compound; space group; expt.; functional; remark; result
La2Co2SiC; Immm, orthorhombic; -; r2SCAN; -; "plasma energy 2.02 eV; Fermi velocity vF (rms) 2.33 ×10⁵ m/s; electrical resistivity times electron MFP 32.2 ×10⁻¹⁶ Ω m²; minimum plasma energy ħω_p 1.29 eV; ωp,max 2.83 eV; electrical resistivity times electron mean free path (ρ·λ) for transport along the best axis 18.3 ×10⁻¹⁶ Ω m²"
YIn3S6; P21/m, monoclinic; -; r2SCAN; -; "mean Bader basin volume V_Bader of Y 14.4 Å³; mean Bader basin volume V_Bader of In 15.4 Å³; mean Bader basin volume V_Bader of S 26.1 Å³"
Na3LiZnFeO6; C2, monoclinic; -; HSE06; -; theoretical bandgap 1.22 eV
La2Ni4Sn3Sb; P-4m2, tetragonal; -; r2SCAN; -; "reflectance (λ = 450 nm) 38 %; reflectance (λ = 550 nm) 45 %; reflectance (λ = 633 nm) 49 %; reflectance (λ = 650 nm) 49 %"
ScH3; Fm-3m, cubic; ScH3 (hexagonal (hcp metal sublattice)): bulk modulus 103 GPa (pressure derivative 2.6, equation of state fit); r2SCAN; -; "rigidity modulus 44.3 GPa; Young's modulus (Y) 118 GPa; Poisson ratio (ν) 0.33; crystal density 2.98 g/cm³; K 117 GPa; universal anisotropy 6.8"
Sr5W2N7; P-1, triclinic; -; r2SCAN; -; "mean Bader basin volume V_Bader of Sr 18.4 Å³; mean Bader basin volume V_Bader of W 13.4 Å³; mean Bader basin volume V_Bader of N 19.2 Å³"
MnPt2Zn2; Cmmm, orthorhombic; -; r2SCAN; -; volume per atom 14.4 Å³ per atom
LaFe9Si4; I4/mcm, tetragonal; -; r2SCAN; -; B0 115 GPa
CrPd2Pt9; P4/mmm; -; r2SCAN; -; "rigidity modulus 72.4 GPa; Young's modulus (Y) 198 GPa; Poisson ratio (ν) 0.37; crystal density 18.6 g/cm³; K 245 GPa; universal anisotropy 0.23"
shandite Rh3Sn2S2; -; -; r2SCAN; -; "3p-projected electron count per S site in the occupied bands 4.4; band center ε_3p − EF of occupied S states -4.80 eV"
La3AgGeS7; P63; -; r²SCAN+SOC; -; "magnitude of the valence-band spin splitting 30 meV; conduction-electron spin splitting 0.00 meV"
BaSrYBiO6; P222, orthorhombic; -; r2SCAN; -; "6p-projected electron count per Bi site in the occupied bands 1.1; Bi 6p-band center vs. VBM (occupied states) -3.55 eV; 2p-projected electron count per O site in the occupied bands 5.1; O 2p-band center vs. VBM (occupied states) -1.39 eV"
Fe4Ni5Rh4; I4/m, tetragonal; -; r2SCAN; -; "plasma energy 4.08 eV; Fermi velocity vF (rms) 4.04 ×10⁵ m/s; electrical resistivity times electron MFP 14.5 ×10⁻¹⁶ Ω m²; transport spin polarization Pt 62 %"
Pd2Ag2Ga7; C2/m, monoclinic; -; r2SCAN; -; "second-order elastic constant C44 20.2 GPa; second-order elastic constant C55 30.1 GPa; second-order elastic constant C66 39.6 GPa; second-order elastic constant C15 15.6 GPa; second-order elastic constant C25 -9.3 GPa; second-order elastic constant C35 8.2 GPa"
Pd5SnTe; P4/mmm, tetragonal; -; r2SCAN; -; "minimum Pd–Te interatomic distance 2.69 Å; shortest Pd–Pd bond length 2.80 Å; minimum Pd–Sn interatomic distance 2.80 Å"
Ag2PO4; P-1; -; r2SCAN; -; "second-order elastic constant C45 -4.5 GPa; second-order elastic constant C46 1.8 GPa; second-order elastic constant C56 -0.1 GPa"
NaClO2; C2/c, monoclinic; -; r2SCAN; -; "EFG Vzz (Na) 0.58 ×10²¹ V/m²; Na quadrupolar asymmetry parameter ηQ 0.91; abs(CQ) for Na 1.46 MHz; frequency of the uppermost Na NQR line 0.826 MHz; EFG Vzz (Cl) -51.9 ×10²¹ V/m²; Cl quadrupolar asymmetry parameter ηQ 0.47"
Zr4GeC2S; P-6m2; -; r2SCAN; -; theoretical bandgap 0.00 eV
PmSmO2Cl2; P4mm, tetragonal; -; HSE06; 4f levels left out; theoretical bandgap 6.16 eV
C15H19CuN3O2; P-1, triclinic; -; r²SCAN+rVV10; -; magnetic moment 0.00 μB/atom
Cs3AcO3; Imma, orthorhombic; -; r²SCAN+rVV10; -; CBM effective mass 0.44 mₑ
Sr4InO5; I4, tetragonal; -; r2SCAN; -; formation energy -2.58 eV/atom
CsBaInCl6; P-31c; -; r²SCAN+rVV10; -; "formation energy relative to the convex hull 100 meV/atom; cohesive energy (E_coh) 3.64 eV/atom; crystal density 3.04 g/cm³"
Tl2Cr3Se6; C2/m, monoclinic; -; r2SCAN; -; "absolute local spin moment on Cr including SOC 2.91 Bohr magnetons; net μ_spin (SOC) 8.41 μB per formula unit"